First-principles data

With optB88-vdW//rev-vdW-DF2, we obtain for the splitting of surface-bound CH3CH(CH3)OH into surface-bound CH3CH(CH2)OH and one hydrogen adatom on ruthenium (0001) precovered with methylcyclopentadienyl at an areal density of 1.9 nm⁻² (periodic surface cell of 1.59 square nanometres) (remark: the same calculation in rev-vdW-DF2 missed its lab check on clean surfaces' barriers; any barrier to entering the layer is left out) an apparent activation barrier, referenced to the gas-phase reactant of -0.03 eV.
With rev-vdW-DF2, we obtain for the bond-breaking step CH3OH* → CH3O* + hydrogen adatom on molybdenum (321) with a preadsorbed CH2CHCH2 density of 2.7 nm⁻² (periodic surface cell of 1.11 square nanometres) (remark: this method missed its lab check on clean surfaces' barriers; any barrier to entering the layer is left out) an apparent activation barrier, referenced to the gas-phase reactant of -0.56 eV.
With RPBE//rev-vdW-DF2, we obtain for the reaction CH3CH2I* → CH2CH2I* + H* on Rh(111) precovered with 1.9 (MeCp) per nm² (1.57 nm² cell) (remark: any barrier to entering the layer is left out; only an estimate, as no saddle converged; a reactant or product has no intact minimum; further bonds break past the saddle) an apparent activation barrier, referenced to the gas-phase reactant of 1.45 eV.